DFT results

A surface Hf atom (bonded to 7 O; 2.5 Å below the adsorbate-free surface's top heavy atom) beside intact adsorbed AlMe3 on amorphous HfO2 surface with OH at an areal density of 6.7 nm⁻² (surface coverage 0.84 nm⁻²) was studied in PBEsol ΔSCF on r2SCAN+rVV10 geometries (remark: its lab check passed, but had no case like this; one small patch, and a learned potential made the glass; a bond of the surface opens; less sure for a transition metal in a compound), where its core-level Hf 4f7/2 binding-energy shift (relative to the substrate's own line) equals 0.56 eV.